We ran WC on Au1 Cu1 In8 [C222, orthorhombic] (remark: doubtful: it includes the strain energy of another functional's geometry) and found that its enthalpy of formation is 0.0 eV/atom.